Computed values

low quartz (silicon dioxide), potassium–sulfur complex (K$_{i}$–S$_{O}$) by HSE06 (remark: S_O–K_i(+2) is lower with its parts further apart) -> M$_{tot}$ (q = +2) 1 μ_B
monoclinic hafnia (#14), fluorine–carbon complex (F$_{i}$–C$_{O}$) by HSE06 (remark: C_O–F_i(+4) can rearrange into a lower defect; C_O–F_i can rearrange into a lower defect) -> M$_{tot}$ (q = +4) 1 μ_B
HZO (#7), yttrium–fluorine complex (YZr–FO), compositionally ordered alloy by HSE06 -> M$_{tot}$ (q = +1) 1 μ_B, M$_{tot}$ (q = 0) 0 μ_B, M$_{tot}$ (q = -2) 0 μ_B
wurtzite gallium(III) nitride (#186), magnesium–germanium complex (MgGa–GeGa) by HSE06 -> M$_{tot}$ (q = 0) 0 μ_B
corundum (aluminum oxide), silicon–nitrogen complex (SiAl–NO) by HSE06 -> M$_{tot}$ (q = +3) 1 μ_B, M$_{tot}$ (q = +1) 1 μ_B, M$_{tot}$ (q = 0) 0 μ_B, M$_{tot}$ (q = -2) 0 μ_B